BiIn$_{3}$Te$_{2}$ (bismuth indium telluride) (I4/mmm) was studied in hybrid DFT (HSE06), where its calculated band gap equals 0.00 eV.

chondrodite Mg$_{5}$Si$_{2}$O$_{8}$F$_{2}$ was studied in r2SCAN+rVV10, where its magnetic moment equals 0.00 μB/atom.